Simulation summary

According to HSE06, the Si vacancy (V_Si) near the SiO2/4H-SiC(1-100) interface (3-C, 1-O bonded site in 4H-SiC, 1.0 Å from interface 1) (remark: one site in one model; shallow levels aren't counted; the defect moves or rebonds away from this site; includes a wider rearrangement of the stack) has a favoured charge state with the Fermi energy at the 4H-SiC VBM of 3 e and a defect charge state with the Fermi level at the conduction band edge of 4H-SiC of -1 e.